Calculated properties

r2SCAN run on Ru substituting for Si at the coincidence interface of C54 TiSi2(001) with Ru(0001), one solute atom per 0.79 nm², matched at 1:3 surface cells, rotated by 29.9°, Ru strained by 2% and 1.4%, with a the shortest axis and c the longest (remark: not checked against measurements; an idealized interface, with no sites tried inside the Ru; the conductor would break within itself first) finished: surface segregation energy (bulk TiSi2 substitutional site → Ru fracture face, negative if segregation is favored) = 0.58 eV